Calculated properties

HSE06 predicts that CsRbHCl [R3m] (+1.6% biaxial strain in the (0001) plane) has a calculated band gap of 4.22 eV.
PET-MAD-S 1.6 (machine-learned potential) gives Au3Cu [Pm-3m] (+1% biaxial strain in the (110) plane) an energy relative to the unstrained cell of 1.317 meV/atom and a mean in-plane stress, positive in tension of 1.336 GPa.